First-principles data

When InMg2AgTe4 (space group I-42m) is calculated with the study of doping limits (r2SCAN+rVV10, against HSE06's band edges), the VBM-referenced Fermi energy at the hole-doping limit is 0.66 eV and the E_CBM − E_pin for n-type doping is 0.52 eV. We ran the study of doping limits (r2SCAN+rVV10, against HSE06's band edges) on PdSeS (space group P212121) and found that its VBM-referenced Fermi energy at the hole-doping limit is -1.35 eV and its E_CBM − E_pin for n-type doping is -0.09 eV.